{"formula": "Co2Zn2Ge", "sg": "P-3m1", "case": "-2.4% uniaxial strain along [11-20], other dimensions held", "xc": "GGA-PBEsol", "density of states within about 0.2 eV of the Fermi energy [states/eV per atom]": 0.615, "strain energy [meV per atom]": 6.322, "uniaxial stress (+ tensile, − compressive) [GPa]": -6.492}